r2SCAN+rVV10 on rescaled r2SCAN geometries predicts that P trapped at a vacancy of Si in NiSi (Pnma) (P next to 6 Ni and 2 Si) (remark: not checked against measurements) has a binding energy Eb between the vacancy and the P interstitial (zero-point vibrations omitted, positive if binding is favourable) of 4.45 eV and a P–vacancy binding energy (relative to interstitial P, positive for attraction, with r2SCAN ZPE correction) of 4.45 eV. r²SCAN predicts that a Ga atom (neighbours O at 1.82, 1.84 and 1.86 Å; nearest metal Zn at 2.81 Å; 1.65 Å from the defect) with the most spin in its sphere at an O vacancy (charge +1; the missing O was bonded to 1 In, 1 Ga and 1 Zn; nearest metals Ga at 1.7 Å, In at 2.0 Å, Zn at 2.3 Å, In at 3.2 Å and Zn at 3.4 Å) in non-crystalline In–Ga–Zn oxide with [In]:[Ga]:[Zn] = 4:2:3 (remark: not checked against measurements; a learned potential made the glass; this method's Ga and In couplings were 30 to 70% too small in two measured radicals; the isotropic part lacks core polarization; this form is never the stable one in HSE06) has an isotropic ⁶⁹Ga hyperfine interaction A_iso of 1078 MHz, a gallium-69 principal hyperfine value of least magnitude of 1016 MHz, an intermediate-magnitude principal value of the ⁶⁹Ga hyperfine tensor of 1019 MHz and a largest-magnitude principal component of the gallium-69 hyperfine interaction of 1200 MHz. ωB97M-V//PBE0-D3(BJ) predicts that the gas-phase reaction B(NEt2)3 + H2O → B(NEt2)2(OH) + HNEt2 (remark: not checked against measurements) has an enthalpy of reaction at 298 K of -30.4 kJ mol⁻¹, a Gibbs free energy of reaction at 298 K and 1 bar of -46 kJ mol⁻¹, a Gibbs free energy of reaction at 500 K and 1 bar of -59 kJ mol⁻¹ and a Gibbs free energy of reaction at 700 K and 1 bar of -72 kJ mol⁻¹. r2SCAN+rVV10 gives octafluorocyclobutane adsorbed on hydroxylated monoclinic HfO2(-111), with 2.3 terminal OH, 2.3 bridging OH and 2.3 H2O per nm² (intact molecule, surface coverage 0.76 nm^-2) an E_def,surf of 0.02 eV, an adsorbate strain energy (distortion/interaction analysis) of 0.02 eV, an interaction energy between the distorted adsorbate and distorted surface of -0.60 eV and an adsorption energy contribution from nonlocal vdW correlation of -0.40 eV. r2SCAN+rVV10 predicts that the reaction O-H* + Ru(C6H6)(chd) → O-Ru(C6H6)(chd·H)* (Ru(C6H6)(chd) = (benzene)(1,3-cyclohexadiene)ruthenium) at a full inhibitor layer of bis(dimethylamino)dimethylsilane (bound by SiMe2(NMe2)2 + H* → SiC4H12N* + C2H7N; 2.1 per nm²), less one molecule per cell, on amorphous SiO2 with 4.1 OH per nm² (1.45 nm² cell) (remark: not checked against measurements; one patch of a glass that a learned potential made; the reference layer relaxed to a lower form; the slab has a lower form) has a reaction energy to the adsorbed products, relative to the separated reactants of -0.33 eV. rev-vdW-DF2 gives the surface reaction Hf(N(CH3)2)_ads → Hf_ads + N(CH3)2_ads on Hf/N-terminated HfN(100) (remark: the program warned about an electronic state) a d(Hf–N) at the transition state for the bond being cleaved of 3.25 Å, an abs(ν_imag) at the TS, rigid slab of 98 cm^-1, a q_Bader(ads) at the TS of -0.37 e and a ZPVE correction to the forward barrier height of -0.04 eV. RPBE predicts that Si–vacancy pair on the Ni sublattice in Ni2Si (Pnma, orthorhombic) (remark: not checked against measurements) has a complex binding energy (positive if bound) for Ni vacancy and Si on Ni's site of 0.25 eV. rev-vdW-DF2 predicts that Al(CH3)2Cl* dissociation into Al(CH3)Cl* and CH3* on the Al/Rh-terminated RhAl(110) surface has a d(Al–C) at the transition state for the bond being cleaved of 2.68 Å, an abs(ν_imag) at the TS, rigid slab of 18 cm^-1, a q_Bader(ads) at the TS of 0.21 e and a ZPVE correction to the forward barrier height of -0.02 eV.